First-principles data

Q: What does DFT (PBEsol) give for Sc4RuCo (P4/mmm) (+1% biaxial strain in the (001) plane)?
A: The cell parameter a is 3.180 Å, the unit-cell parameter c is 11.27 Å, the density ρ is 4.951 g cm⁻³, the mean nearest-neighbor separation is 2.699 Å, the minimum distance from Ru to its nearest neighbors is 2.714 Å and the maximum distance from Ru to its first-shell neighbors is 2.714 Å.

Q: What does r2SCAN meta-GGA give for PdNi$_{7}$Si$_{8}$ (Cm) (ε$_{biax}$ = +1% in the (010) plane)?
A: The cell parameter a is 11.42 Å, the lattice constant b is 6.562 Å, the unit-cell parameter c is 5.269 Å, the density ρ is 6.239 g cm⁻³, the mean nearest-neighbor separation is 2.286 Å and the minimum distance from Ni to its nearest neighbors is 2.254 Å.